Calculations on (benzene)(1,3-cyclohexadiene)ruthenium adsorbed on non-crystalline SiO2 with 4.1 surface OH groups per square nanometer (surface cell area 1.45 nm²) with transition-state theory on optB88-vdW//r²SCAN+rVV10 (remark: not checked against measurements; one patch of a glass that a learned potential made; the slab has a lower form) yield a Arrhenius activation energy of molecular desorption (250 °C) of 1.15 eV, a log10 of the rate constant of molecular desorption in s⁻¹ (150 °C) of 4.2, a log10 of the rate constant of molecular desorption in s⁻¹ (250 °C) of 6.8, a log10 of the rate constant of molecular desorption in s⁻¹ (350 °C) of 8.6 and a log10 of the rate constant of molecular desorption in s⁻¹ (450 °C) of 9.9. Calculations on (cyclopentadienyl)tris(dimethylamido)hafnium adsorbed on a full inhibitor layer of pyridine (bound by pyridine → pyridine*; 2.5 per nm²) on clean Ru(0001) surface (surface cell area 1.57 nm²) with transition-state theory on r²SCAN+rVV10 (remark: not checked against measurements; with estimated vibrations) yield a Arrhenius activation energy of molecular desorption (250 °C) of 0.89 eV, a log10 of the prefactor of molecular desorption in s⁻¹ (250 °C) of 19.1, a log10 of the rate constant of molecular desorption in s⁻¹ (150 °C) of 8.5, a log10 of the rate constant of molecular desorption in s⁻¹ (250 °C) of 10.5 and a log10 of the rate constant of molecular desorption in s⁻¹ (350 °C) of 11.9. With transition-state theory on r²SCAN+rVV10, we obtain for HfCl4 adsorbed on a full inhibitor layer of benzaldehyde (bound by benzaldehyde → C7H5O* + ½ H2; 2.0 per nm²), less one molecule per cell, on clean W(110) surface (surface cell area 1.48 nm²) (remark: not checked against measurements; with estimated vibrations) a Arrhenius activation energy of molecular desorption (250 °C) of 2.92 eV, a log10 of the prefactor of molecular desorption in s⁻¹ (250 °C) of 18.3, a log10 of the rate constant of molecular desorption in s⁻¹ (150 °C) of -16.5, a log10 of the rate constant of molecular desorption in s⁻¹ (250 °C) of -9.8 and a log10 of the rate constant of molecular desorption in s⁻¹ (350 °C) of -5.3. Calculations on GeCl4 adsorbed on non-crystalline Al2O3 with 7.2 surface OH groups per square nanometer (surface cell area 1.11 nm²) with transition-state theory on optB88-vdW//r²SCAN+rVV10 (remark: not checked against measurements; includes a surface proton's move; one patch of a glass that a learned potential made; the slab has a lower form) yield a Arrhenius activation energy of molecular desorption (250 °C) of 0.79 eV, a log10 of the rate constant of molecular desorption in s⁻¹ (150 °C) of 7.7, a log10 of the rate constant of molecular desorption in s⁻¹ (250 °C) of 9.5, a log10 of the rate constant of molecular desorption in s⁻¹ (350 °C) of 10.7 and a log10 of the rate constant of molecular desorption in s⁻¹ (450 °C) of 11.5.